Computed values

compound & symmetry & system & theory & remark & result \\
\hline
corundum-type Ti2O3 & R-3c & +1% biaxial strain in the (0001) plane & PBEsol & doubtful & density of states within about 0.2 eV of the Fermi energy 0.379 states/eV per atom \\
monoclinic InGaAl2Sb4 & Cm & - & LDA & doubtful: it includes the strain energy of another functional's geometry & formation enthalpy -0.12 eV per atom \\
orthorhombic ZrSnS4 & Cmmm & with the lattice vectors of VSnS4 & PBEsol & - & average nearest-neighbor distance 2.437 Å; average distance from the Zr site to its 6 nearest neighbors 2.444 Å \\
MgCdZnO3 & Cm & - & r²SCAN & doubtful & harmonic mean of the directional hole effective masses 0.836 mₑ \\
cubic Al4AsP3 & P-43m & - & PBEsol & - & compression modulus 83 GPa \\
tungsten disulphide & - & two-dimensional crystal, ε_biax = +2% in plane & PBE & - & average nearest-neighbor distance 2.434 Å; separation of the outermost nuclei along the surface normal 3.444 Å; smallest first-neighbour distance of tungsten 2.410 Å; distance from tungsten to the furthest atom in its first coordination sphere 2.824 Å \\
ZrAs2 & Pnma & +4.5% shear strain between [100] and [010] & r²SCAN & - & computed E_g 0.00 eV \\
CrNbCSi & R3m & - & MACE-MPA-0 (machine-learned potential) & - & VRH shear modulus G 69.69 GPa; Hill-averaged Young's modulus 183.3 GPa; C11 242.4 GPa; C12 117.4 GPa; C13 124.4 GPa; C33 271.6 GPa \\